Calculated properties

Q: What does r2SCAN meta-GGA give for ordered Mg<sub>0.5</sub>Cd<sub>0.5</sub>S [Pmn2<sub>1</sub>]?
A: The E − E(Pmc21 ordering) is 1.477 meV atom⁻¹.

Task: estimate the N12 result for ordered ZrTe<sub>0.5</sub>Se<sub>0.5</sub> [P2<sub>1</sub>/m] (remark: doubtful: it includes the strain energy of another functional's geometry).
Answer: E − E(Pmc21 ordering) -39.48 meV atom⁻¹